Computed values

The band of the O-H stretch of hydrogen-bonded OH2 bonded to Y (one mode per cell) at the reacting site before the step Y-O-H* + HfCl4 → Y-O-HfCl3* + HCl (earlier: YCp3 binds at O-H and loses Cp as CpH, then H2O replaces the grafted group's Cp with OH, releasing CpH (twice)) on α-cristobalite SiO2(101) slab bearing 4.9 single silanols (≡Si-OH) per square nanometer of surface (1.6 nm² cell) was studied in rev-vdW-DF2 (remark: one OH had gained or lost an atom beforehand, which the equation doesn't show), where its average length of the stretching bonds equals 1.006 angstrom.

Within ωB97M-V/C-PCM//B3LYP-D4, the aqueous cleavage of the Si-Si bond of SiF3-Si(GeH3)3 (a cluster model of SiGe) by water (3 further explicit waters, in pure water, associative path) (remark: this method missed its lab check) is found to have a Gibbs free energy of the reactant complex relative to the separated reactants at 25 °C of 30.4 kJ mol⁻¹, a first transition-state free energy with respect to infinitely separated reactants (silicon–oxygen bond formation and hydrogen transfer, 25 °C) of 56.5 kJ mol⁻¹, a G(first intermediate, adduct) − G(separated reactants) at 25 °C of 31.5 kJ mol⁻¹, a Gibbs free energy of TS2 (Si–Si bond cleavage) relative to the separated reactants at 25 °C of 92.5 kJ mol⁻¹, a relative free energy of the bond-cleaved second intermediate bearing a new group on its center (25 °C, sum of isolated reactants set to zero) of 85.9 kJ mol⁻¹ and a G(product complex) − G(separated reactants) at 25 °C of -64.7 kJ mol⁻¹.

Within harmonic transition-state theory on r2SCAN+rVV10//rev-vdW-DF2, the reaction cyclo[CH2CH2CH2CH2CH2CH]* → cyclo[CH2CH2CH2CH2CHCH]* + H* on Al/Ru-terminated RuAl(110) (remark: the same calculation in rev-vdW-DF2 missed its lab check on barriers; the slab's lower magnetic state isn't used) is found to have a log10(k1/s⁻¹), forward step, T = 200 °C of 13.0, a log10(k1/s⁻¹), forward step, T = 300 °C of 13.0, a log10(k1/s⁻¹), forward step, T = 400 °C of 13.1 and a base-10 logarithm of the per-site reverse rate constant in s⁻¹ at 300 °C and unit coverages of 7.5.

the Pd_5 cluster on a 1T-PtSe2 monolayer (lowest form found, unreacted with the surface) was studied in rev-vdW-DF2 (remark: the same calculation in r2SCAN+rVV10 missed its lab check; rests on an intact structure that is metastable against reacting with the surface), where its Eb = [n E_adatom/slab − E_cluster/slab − (n − 1) E_slab]/n equals 0.31 eV, its ΔE for detaching one adatom to infinite separation on the surface equals 0.45 eV, its formation energy per atom with respect to bulk metal equals 1.26 eV, its binding energy per atom relative to free atoms (positive = bound) equals 2.76 eV and its fragmentation energy into adsorbed clusters of 3 and 2 atoms equals 0.72 eV.